1. SrCa2Ga [P4/mmm], (110) surface, 10.6 Å film: PET-OMat-S (machine-learned potential) γ_surf 0.39 J/m²
2. MgY₂Te₄(010) slab [C2/m], 4.3 Å film: r2SCAN γ_surf 0.34 J/m²
3. Cs₂RhF₄Cl₂(100) slab [I4/mmm], 13.8 Å film: HSE06 γ_surf 0.12 J/m²
4. Pt₅Zn₄Ga(110) slab [P4/mmm], 8.0 Å film: rev-vdW-DF2 (remark: doubtful: it includes the strain energy of another functional's geometry) γ_surf 1.69 J/m²
5. Ti2V2W3 [R-3m], (10-11) surface, 3.7 Å film: r2SCAN γ_surf 2.83 J/m²
6. TiVMo₂N₄(112̄0) slab [P6̄m2], 4.2 Å film: PET-OMat-S (machine-learned potential) γ_surf 2.35 J/m²
7. MgTiAu4 [Cmmm], (010) surface, 8.6 Å film: WC (remark: doubtful: it includes the strain energy of another functional's geometry) γ_surf 1.98 J/m²
8. Zr₂TiVC₄(112̄0) slab [R3m], 6.3 Å film: PBEsol γ_surf 3.21 J/m²